Computed values

When a Zn atom (bonded to 4 O at 1.92 to 2.07 Å) in InGaZnO4 in a low-density amorphous state at 4.75 g/cm³ (defect-free, quenched sample 8) is calculated with LAK on r²SCAN geometries (remark: such values missed their lab check; a learned potential made the glass), the ⁶⁷Zn quadrupolar coupling constant C_Q is 22.7 MHz.